* SrPd2SbAs (space group P4/nmm): r²SCAN energy width ΔE of the hyperbolic window 0.00 eV, ⟨ε2^inter⟩ (800–2500 nm) 40